DFT results

| Crystal | Symmetry | Theory | Remark | Result |
|---|---|---|---|---|
| 1212-type Cu$_{2}$YSr$_{2}$TlO$_{7}$ | - | r2SCAN+U | - | volume 13.3 Å³ per atom |
| cubic ZnAgZrMg | F$\bar{4}$3m, cubic | DFT (r2SCAN) | - | bulk modulus 96 GPa |
| triclinic GaCu$_{2}$Ba$_{2}$F$_{12}$ | P$\bar{1}$, triclinic | DFT (r2SCAN) | - | elastic constant (C45) -3.8 GPa; elastic constant (C46) 0.3 GPa; elastic constant (C56) -0.7 GPa |
| tetragonal CdHgS$_{2}$ | P$\bar{4}$m2, tetragonal | r2SCAN+rVV10 | - | elastic constant (C11) 88.0 GPa; elastic constant (C12) 42.5 GPa; elastic constant (C13) 57.3 GPa; elastic constant (C33) 71.7 GPa; elastic constant (C44) 21.7 GPa; elastic constant (C66) 7.7 GPa |
| Y4InGa3 | Pmm2 | DFT (r2SCAN) | metallic, and in good metals electrons carry most of the heat | bulk over shear modulus 1.54; longitudinal sound speed 4.79 km/s; transverse sound speed 2.83 km/s; mean sound speed 3.13 km/s; Debye temperature 319 K; minimum lattice thermal conductivity 0.68 W/(m K) |
| monoclinic Fe$_{2}$O$_{9}$S$_{2}$ | C2/m, monoclinic | r2SCAN+U | - | distance to the next valence band of its spin 0.01 eV |
| orthorhombic TaSr$_{5}$N$_{5}$ | Pbcm, orthorhombic | DFT (r2SCAN) | - | calculated band gap 1.51 eV |
| monoclinic AcPO$_{4}$ | P2$_{1}$/c, monoclinic | r2SCAN shifted to the HSE06 gap | - | onset of direct absorption at 1 per μm 8.26 eV; calculated onset above band gap 0.78 eV; onset of direct absorption at 10 per μm 8.57 eV; direct absorption at 589 nm 0.00 per μm; efficiency of an ideal solar cell 0.5 μm thick by direct absorption 0.0 % |